Computed values

Task: estimate the HSE06 hybrid DFT result for the (001) surface of PtAu5Cu6 (space group Immm) (5.9 Å film).
Answer: work function φ 4.72 eV

Task: estimate the BEEF-vdW result for Pb substituting for Al (next to 7 Al, 3 Ir and 1 Ti) in TiIr2Al8 (space group Immm) (6.25% Pb) (remark: doubtful: the average over energy may be far from the value at the Fermi level itself, and can even change the other way).
Answer: mean density of states in a window of roughly ±0.4 eV centred on E_F 0.269 states/eV per atom

Q: What does optB86b-vdW give for a two-dimensional (2D) nanosheet of Cu₂MoSe₄ (space group I4̄2m, No. 121) (N = 3 layers)?
A: The E_vac − E_VBM is 5.37 eV.

Task: estimate the vdW-DF2 result for a two-dimensional (2D) nanosheet of CaFAt (space group P4/nmm, No. 129) (layer number N = 1).
Answer: electron affinity (EA) 2.86 eV